First-principles data

Formula & Symmetry & System & Method & Remark & Result \\
\hline
intermetallic La2Rh2Au(110) & Cmmm & 7.6 Å film & WC & - & density of states within about 0.2 eV of the Fermi level 0.607 states/eV per atom \\
cesium barium cadmium telluride Cs2BaCd2Te4 & C2/m & - & r²SCAN & doubtful & hole mass (harmonic mean over directions) 0.787 m_e \\